First-principles data

PW91 run on Nb₃Te₄ (space group P6₃/m) finished: DOS within ~0.4 eV of E_F = 0.458 states/eV per atom